orthorhombic Sc₂HfCuAu₂Zn₃ in Amm2 by r²SCAN -> average partial charge on scandium by Bader partitioning 1.64 e, average partial charge on hafnium by Bader partitioning 1.72 e, average partial charge on copper by Bader partitioning -0.79 e, average partial charge on gold by Bader partitioning -1.82 e, average partial charge on zinc by Bader partitioning -0.19 e
cubic Sc₆Au₂ON in Fm3̄m by r²SCAN -> average partial charge on scandium by Bader partitioning 1.57 e, average partial charge on gold by Bader partitioning -2.93 e, average partial charge on oxygen by Bader partitioning -1.55 e, average partial charge on nitrogen by Bader partitioning -2.01 e
PdAlIrO6 in P-31c by r²SCAN -> average partial charge on palladium by Bader partitioning 1.52 e, average partial charge on aluminum by Bader partitioning 2.59 e, average partial charge on iridium by Bader partitioning 2.12 e, average partial charge on oxygen by Bader partitioning -1.04 e
Co3MnO8 in R-3m by r2SCAN+U+rVV10 -> average partial charge on cobalt by Bader partitioning 1.69 e, average partial charge on manganese by Bader partitioning 2.00 e, average partial charge on oxygen by Bader partitioning -0.88 e
Ti6FeRu in I4/mmm by r²SCAN -> average partial charge on titanium by Bader partitioning 0.55 e, average partial charge on iron by Bader partitioning -1.29 e, average partial charge on ruthenium by Bader partitioning -2.00 e
monoclinic HgI₂Cl₈ in C2/c by r2SCAN+rVV10 -> average partial charge on mercury by Bader partitioning 0.93 e, average partial charge on iodine by Bader partitioning 1.16 e, average partial charge on chlorine by Bader partitioning -0.41 e
orthorhombic TiFe₆Ga in Cmmm by r²SCAN -> average partial charge on titanium by Bader partitioning 1.20 e, average partial charge on iron by Bader partitioning -0.17 e, average partial charge on gallium by Bader partitioning -0.20 e
CaSiP2 in C2/c by r²SCAN -> average partial charge on calcium by Bader partitioning 1.48 e, average partial charge on silicon by Bader partitioning 2.11 e, average partial charge on phosphorus by Bader partitioning -1.79 e
tetragonal La₈Ir₅Cu in I4̄ by r²SCAN -> average partial charge on lanthanum by Bader partitioning 1.32 e, average partial charge on iridium by Bader partitioning -1.88 e, average partial charge on copper by Bader partitioning -1.15 e
orthorhombic RbCaGaF₆ in Imma by r²SCAN -> average partial charge on rubidium by Bader partitioning 0.93 e, average partial charge on calcium by Bader partitioning 1.70 e, average partial charge on gallium by Bader partitioning 2.20 e, average partial charge on fluorine by Bader partitioning -0.80 e
monoclinic Mg₃AgAu in C2/m by r²SCAN -> average partial charge on magnesium by Bader partitioning 1.45 e, average partial charge on silver by Bader partitioning -1.83 e, average partial charge on gold by Bader partitioning -2.53 e
monoclinic MgRh₂Zn₈ in C2/m by r²SCAN -> average partial charge on magnesium by Bader partitioning 1.58 e, average partial charge on rhodium by Bader partitioning -0.87 e, average partial charge on zinc by Bader partitioning 0.02 e
ScNi2Sb2 in P4/nmm by r²SCAN -> average partial charge on scandium by Bader partitioning 1.59 e, average partial charge on nickel by Bader partitioning -0.49 e, average partial charge on antimony by Bader partitioning -0.31 e
Ba5Ag4In in P4/mmm by r²SCAN -> average partial charge on barium by Bader partitioning 1.13 e, average partial charge on silver by Bader partitioning -1.11 e, average partial charge on indium by Bader partitioning -1.19 e
tetragonal ZnGa₄Al₄ in I4/mmm by r²SCAN -> average partial charge on zinc by Bader partitioning -0.29 e, average partial charge on gallium by Bader partitioning -0.43 e, average partial charge on aluminum by Bader partitioning 0.50 e
tetragonal CaIn₂Te₄ in I4/m by r2SCAN+rVV10 -> average partial charge on calcium by Bader partitioning 1.53 e, average partial charge on indium by Bader partitioning 0.83 e, average partial charge on tellurium by Bader partitioning -0.80 e
orthorhombic Ga₂SiF₆ in Pnnm by r²SCAN -> average partial charge on gallium by Bader partitioning 0.90 e, average partial charge on silicon by Bader partitioning 3.41 e, average partial charge on fluorine by Bader partitioning -0.87 e
orthorhombic LaAuSi in Immm by r²SCAN -> average partial charge on lanthanum by Bader partitioning 1.64 e, average partial charge on gold by Bader partitioning -1.22 e, average partial charge on silicon by Bader partitioning -0.42 e
monoclinic Ca₂MgZn₂ in C2/c by r²SCAN -> average partial charge on calcium by Bader partitioning 1.31 e, average partial charge on magnesium by Bader partitioning 0.81 e, average partial charge on zinc by Bader partitioning -1.71 e
Ba4Bi2O in I4mm by r2SCAN+rVV10 -> average partial charge on barium by Bader partitioning 1.30 e, average partial charge on bismuth by Bader partitioning -1.86 e, average partial charge on oxygen by Bader partitioning -1.48 e
tetragonal Ca₂InSnN in P4/mmm by r²SCAN -> average partial charge on calcium by Bader partitioning 1.38 e, average partial charge on indium by Bader partitioning 0.46 e, average partial charge on tin by Bader partitioning -1.50 e, average partial charge on nitrogen by Bader partitioning -1.72 e
rhombohedral Pb₄SeS₃ in R3̄m by r2SCAN+rVV10 -> average partial charge on lead by Bader partitioning 1.03 e, average partial charge on selenium by Bader partitioning -0.95 e, average partial charge on sulfur by Bader partitioning -1.06 e
monoclinic C₆H₄BF₃O₂ in P2₁/c by r2SCAN+rVV10 -> average partial charge on carbon by Bader partitioning 0.18 e, average partial charge on hydrogen by Bader partitioning 0.39 e, average partial charge on boron by Bader partitioning 2.31 e, average partial charge on oxygen by Bader partitioning -1.44 e, average partial charge on fluorine by Bader partitioning -0.69 e
Li2RaP2 in I4/mmm by r²SCAN -> average partial charge on lithium by Bader partitioning 0.86 e, average partial charge on radium by Bader partitioning 1.33 e, average partial charge on phosphorus by Bader partitioning -1.52 e
rhombohedral ZnSiF₆ in R3̄ by r²SCAN -> average partial charge on zinc by Bader partitioning 1.59 e, average partial charge on silicon by Bader partitioning 3.42 e, average partial charge on fluorine by Bader partitioning -0.84 e
triclinic La₄Co₃FeO₁₂ in P1̄ by r2SCAN+U -> average partial charge on lanthanum by Bader partitioning 2.15 e, average partial charge on cobalt by Bader partitioning 1.59 e, average partial charge on iron by Bader partitioning 1.91 e, average partial charge on oxygen by Bader partitioning -1.27 e
C4H6FKN2O6S in P-1 by r2SCAN+rVV10 -> average partial charge on potassium by Bader partitioning 0.90 e, average partial charge on carbon by Bader partitioning 1.11 e, average partial charge on oxygen by Bader partitioning -1.32 e, average partial charge on nitrogen by Bader partitioning -1.31 e, average partial charge on hydrogen by Bader partitioning 0.42 e, average partial charge on sulfur by Bader partitioning 3.37 e
triclinic Sr₈MgMn₆O₂₀ in P1 by r2SCAN+U -> average partial charge on strontium by Bader partitioning 1.61 e, average partial charge on magnesium by Bader partitioning 1.72 e, average partial charge on manganese by Bader partitioning 1.89 e, average partial charge on oxygen by Bader partitioning -1.30 e
orthorhombic Ca₂GaF₇ in Pnma by r²SCAN -> average partial charge on calcium by Bader partitioning 1.71 e, average partial charge on gallium by Bader partitioning 2.21 e, average partial charge on fluorine by Bader partitioning -0.80 e
Sc3PTe2 in C2/m by r²SCAN -> average partial charge on scandium by Bader partitioning 1.59 e, average partial charge on phosphorus by Bader partitioning -2.07 e, average partial charge on tellurium by Bader partitioning -1.35 e
BaAgScSe3 in Pnma by r2SCAN+rVV10 -> average partial charge on silver by Bader partitioning 0.16 e, average partial charge on barium by Bader partitioning 1.44 e, average partial charge on scandium by Bader partitioning 1.81 e, average partial charge on selenium by Bader partitioning -1.14 e
triclinic BaCu(CO₃)₂ in P1̄ by r2SCAN+U -> average partial charge on barium by Bader partitioning 1.70 e, average partial charge on copper by Bader partitioning 1.31 e, average partial charge on carbon by Bader partitioning 2.35 e, average partial charge on oxygen by Bader partitioning -1.29 e